Computed values

## orthorhombic LaInO3 (space group Pnma), Ca substituting for La, 1 in 8
HISS results
remark: doubtful
net spin moment of the cell: 1 μB

## CrI3 (space group P-31m), neutral H interstitial, 24-atom cell
optB88-vdW results
net spin moment of the cell: 19 μB
largest spin moment on one atom: 3.201 μB

## Co5Pd3 intermetallic (space group I4/mmm, no. 139), nickel dopant on a cobalt site (next to 8 Co and 4 Pd), 5% Ni-doped
GGA-PBEsol results
remark: doubtful: differences from other cells or methods may come from unequal k-meshes, smearings or other settings
net spin moment of the cell: 38.98 μB

## Ca2SeTe (space group P4/mmm, no. 123), neutral missing calcium atom (next to 2 Se and 4 Te), 32 atoms per supercell
HSE results
remark: doubtful
net spin moment of the cell: 2 μB

## Ga2Al3PAs4 (space group R3m, no. 160), neutral missing arsenic atom (site 4 of 4), 70 atoms per supercell
MVS results
remark: doubtful: the moment doesn't fit the electron count, so bands are partly filled on this k-mesh
net spin moment of the cell: 1.297 μB
largest spin moment on one atom: 0.238 μB

## SrV3O7 (strontium vanadium oxide) (space group Pmmn, no. 59), chlorine dopant on an oxygen site (2-fold site), 3.57% Cl-doped
LDA+U results
net spin moment of the cell: 13 μB
largest spin moment on one atom: 1.873 μB

## BaY2O4 (barium yttrium oxide) (space group Fd-3m, no. 227), neutral missing barium atom, 28 atoms per supercell
r²SCAN results
net spin moment of the cell: 2 μB
largest spin moment on one atom: 0.471 μB

## Cu2ZnSnS4 (copper zinc tin sulphide) (space group I-42m, no. 121), tantalum dopant on a tin site, 1 out of 4
PBEsol+U results
remark: doubtful
net spin moment of the cell: 0.480 μB
largest spin moment on one atom: 0.277 μB

## Ga4P3As (space group P2221), Ge substituting for As, 1 in 4
GGA-PBEsol results
remark: doubtful
net spin moment of the cell: 0.184 μB
largest spin moment on one atom: 0.037 μB

## Al7P5Sb2 (space group Cm, no. 8), lead dopant on an aluminum site (site 1 of 7), 1 out of 21
GGA-PBEsol results
remark: doubtful
net spin moment of the cell: 0.394 μB
largest spin moment on one atom: 0.043 μB

## La2H2Cl3I (space group P3m1), neutral Cl interstitial, 32-atom cell
r2SCAN+rVV10 results
net spin moment of the cell: 1 μB
largest spin moment on one atom: 0.413 μB

## Cd2Hg2SeTe3 (space group Amm2, no. 38), neutral tellurium-on-cadmium antisite defect (next to 2 Se and 2 Te), 32 atoms per supercell
PBEsol+D3 results
net spin moment of the cell: 1.926 μB
largest spin moment on one atom: 0.465 μB

## BiFeO3 (bismuth iron oxide) (space group R-3, no. 148), zinc dopant on a bismuth site, 1 out of 8
r²SCAN results
net spin moment of the cell: 0.996 μB
largest spin moment on one atom: 4.035 μB

## TiPtSi (space group Pnma), neutral Li interstitial, 24-atom cell
DFT-LDA results
remark: doubtful
net spin moment of the cell: 0.215 μB
largest spin moment on one atom: 0.039 μB

## Ba3Mn2WO9 (space group P-3m1), Pt substituting for Mn, 1 in 4
LDA+U results
net spin moment of the cell: 12.99 μB
largest spin moment on one atom: 4.401 μB

## Cu2Al2SSe3 (space group C2, no. 5), cobalt dopant on a copper site, 8.33% Co-doped
GGA-PBEsol results
net spin moment of the cell: 2 μB
largest spin moment on one atom: 1.606 μB

## KNa2YI6 (space group R3), neutral H interstitial, 30-atom cell
optB88-vdW results
net spin moment of the cell: 1 μB
largest spin moment on one atom: 0.313 μB

## Ni3V2O8 (space group Cmce), Pt substituting for Ni (site 2 of 2), 1 in 6
r2SCAN+rVV10 results
net spin moment of the cell: 10 μB
largest spin moment on one atom: 1.637 μB

## WSnS4 (tungsten tin sulfide) (space group Cm, no. 8), iron dopant on a tungsten site, 1 out of 6
HSEsol results
net spin moment of the cell: 0.418 μB
largest spin moment on one atom: 2.680 μB

## Mg4SeTe3 (space group R3m, no. 160), bromine dopant on a selenium site, 1 out of 4
mBEEF results
remark: doubtful: the moment doesn't fit the electron count, so bands are partly filled on this k-mesh
net spin moment of the cell: 0.767 μB
largest spin moment on one atom: 0.030 μB

## SrBiVO5 (space group P-1), neutral V vacancy, 32-atom cell
SCAN results
net spin moment of the cell: 1 μB
largest spin moment on one atom: 0.374 μB

## ilmenite-type magnesium metagermanate (space group R-3, no. 148), niobium dopant on a germanium site, 1 out of 8
TASK results
net spin moment of the cell: 0.996 μB
largest spin moment on one atom: 0.781 μB

## δ′-strontium metasilicate (space group P2_1/c, no. 14), indium dopant on a silicon site (site 1 of 2), 1 out of 8
r²SCAN results
net spin moment of the cell: 1 μB
largest spin moment on one atom: 0.711 μB

## Cs3YF6 (cesium yttrium fluoride) (space group P-1, no. 2), selenium dopant on a fluorine site (site 1 of 3), 1 out of 18
DFT-LDA results
net spin moment of the cell: 1 μB
largest spin moment on one atom: 0.846 μB

## Co3In2O8 (cobalt indium oxide) (space group C2/m, no. 12), neutral interstitial indium, 26 atoms per supercell
HSE12s results
remark: doubtful: a label or description may not fit the structure that was computed
net spin moment of the cell: 3 μB
largest spin moment on one atom: 1.870 μB

## Mg2CdHgTe4 (magnesium cadmium mercury telluride) (space group I-4, no. 82), arsenic dopant on a tellurium site, 1 out of 16
r2SCAN+D3(BJ) results
remark: doubtful
net spin moment of the cell: 0.307 μB
largest spin moment on one atom: 0.071 μB

## Y4OsBr4 (yttrium osmium bromide) (space group C2/c, no. 15), cobalt dopant on an osmium site, 1 out of 4
r²SCAN results
net spin moment of the cell: 1 μB
largest spin moment on one atom: 1.561 μB

## AcMnOTe2 (space group C2/m, no. 12), neutral interstitial actinium, 30 atoms per supercell
HSE results
remark: not the ground state
net spin moment of the cell: 27 μB
largest spin moment on one atom: 4.459 μB

## CuMnGaS3 (copper manganese gallium sulfide) (space group P1, no. 1), neutral missing sulfur atom (next to 1 Cu, 1 Ga and 2 Mn), 36 atoms per supercell
r²SCAN results
net spin moment of the cell: 0.000 μB
largest spin moment on one atom: 4.329 μB

## Ni2SiO4 (space group Fd-3m), Sn substituting for Ni, 1 in 8
r²SCAN results
net spin moment of the cell: 14 μB
largest spin moment on one atom: 1.693 μB

## CoPd2Al3 intermetallic (space group P4/mmm, no. 123), gold dopant on a cobalt site, 1 out of 4
optB86b-vdW results
remark: doubtful
net spin moment of the cell: 1.714 μB

## GaAl4N5 (space group Cm), neutral Ga vacancy, 50-atom cell
GGA-PBEsol results
net spin moment of the cell: 3 μB
largest spin moment on one atom: 0.490 μB